Calculated properties

[r²SCAN, quasi-harmonic to first order] NaSrCu (P-3m1): mean linear thermal expansion coefficient at 300 K from r2SCAN = 25.9 ×10⁻⁶ K⁻¹, r2SCAN Grüneisen parameter γ at 300 K = 0.78, (∂P/∂T)_V at 300 K (r2SCAN) = 0.90 MPa/K, r2SCAN lattice thermal expansion coefficient (1/a)(da/dT) at 300 K = 24.1 ×10⁻⁶ K⁻¹, linear thermal expansion coefficient along the b axis at 300 K (r2SCAN) = 24.1 ×10⁻⁶ K⁻¹, thermal expansion coefficient along the c axis at 300 K calculated with r2SCAN = 29.6 ×10⁻⁶ K⁻¹
[r²SCAN, quasi-harmonic to first order] YCu2 (#74): mean linear thermal expansion coefficient at 300 K from r2SCAN = 15.67 ×10⁻⁶ K⁻¹, average linear thermal expansion coefficient from 300 to 1000 K calculated with r2SCAN = 16.1 ×10⁻⁶ K⁻¹, r2SCAN Grüneisen parameter γ at 300 K = 1.71, (∂P/∂T)_V at 300 K (r2SCAN) = 3.92 MPa/K